{"formula": "loss of one H atom from adsorbed CH₃NH₂ to the Co(0001) surface, leaving CH₂NH₂* and H*", "xc": "RPBE//rev-vdW-DF2", "activation energy from the adsorbed reactant [eV]": 1.21, "apparent activation energy relative to the gas-phase reactant [eV]": 0.83}